Q: What does r2SCAN give for LaFeSi3 (I4mm) (-4.5% uniaxial strain along [110])?
A: The mean lateral strain ε_lat is 1.022 %.

Q: What does rVV10 give for Mo3VS8 (P6_3/mmc)?
A: The bulk modulus is 57 GPa.

Task: estimate the PBEsol result for K6AsBi (P-6m2) (+1% biaxial strain in the (10-10) plane).
Answer: strain-induced change in total energy 0.563 meV per atom and average of the two in-plane principal stresses (tension taken as positive) 0.225 GPa

Task: estimate the mTASK result for C7H7Cl2CuN7 (P-1) (pressurized to 3 GPa).
Answer: magnetic moment per atom 0.04 Bohr magnetons per atom

Q: What does PET-OMAD-S (machine-learned potential) give for Hf3ZrSb2As2 (P-3m1) ((10-10) plane strained biaxially by +1.5%)?
A: The mean atomic volume is 21.6 Å^3/atom.

Task: estimate the r2SCAN result for B2Al5As4Bi3 (R3m) (pressurized to 4 GPa).
Answer: calculated Eg 0.00 eV

Task: estimate the HSE06 result for Sc2NbVO8 (Amm2).
Answer: calculated Eg (direct) 4.862 eV

Q: What does HSE06 give for TiNb6C2N5 (Imm2)?
A: The DOS near EF (about ±0.4 eV) is 0.344 states/eV per atom.